We ran WC on SbNiF6 (R-3, #148) (at p = 6 GPa) and found that its net spin moment is 0.17 μB/atom. We ran rMS-RPBEl on LaMnIn5 (P4/mmm, #123) (+1% equibiaxial strain in (100), other strain components zero) and found that its net spin moment is 0.45 μB/atom. We ran LDA on Ba2RuFeO6 (Fm-3m, #225) and found that its net spin moment is 0.52 μB/atom. When Sr3NiAs2O9 (P-3m1, #164) (in the unit cell of Sr3NiSb2O9) is calculated with HSE06, the net spin moment is 0.13 μB/atom.